* La-Pt-Al-Sn compound La2Pt4AlSn3 in P-4m2, No. 115: DFT (r2SCAN) number of electrons in occupied 3p states per Al atom 2.1, mean energy of the filled aluminum 3p states measured from the Fermi level -3.12 eV, number of electrons in occupied 5s states per Sn atom 1.3, mean energy of the filled tin 5s states measured from the Fermi level -8.06 eV, number of electrons in occupied 5p states per Sn atom 2.7, mean energy of the filled tin 5p states measured from the Fermi level -3.41 eV
* Cu3MnV4O14 (copper manganese vanadium oxide) in P1, No. 1: r2SCAN+U number of electrons in occupied 3d states per Cu atom 9.1, band center ε_3d − E_VBM of occupied Cu states -4.28 eV, number of electrons in occupied 3d states per Mn atom 5.1, band center ε_3d − E_VBM of occupied Mn states -2.64 eV, number of electrons in occupied 3d states per V atom 2.9, band center ε_3d − E_VBM of occupied V states -4.54 eV
* K3Sm2SbTe6 in C2/m: r2SCAN+rVV10 number of electrons in occupied 3p states per K atom 6.0, band center ε_3p − E_VBM of occupied K states -13.66 eV, number of electrons in occupied 5d states per Sm atom 1.9, number of electrons in occupied 5s states per Sb atom 1.9, band center ε_5s − E_VBM of occupied Sb states -8.19 eV, number of electrons in occupied 5p states per Sb atom 2.5
* Hf4RhN2 in Cmcm: DFT (r2SCAN) number of electrons in occupied 5d states per Hf atom 2.7, mean energy of the filled hafnium 5d states measured from the Fermi level -2.95 eV, number of electrons in occupied 4d states per Rh atom 8.2, mean energy of the filled rhodium 4d states measured from the Fermi level -3.34 eV, number of electrons in occupied 2p states per N atom 4.1, mean energy of the filled nitrogen 2p states measured from the Fermi level -5.26 eV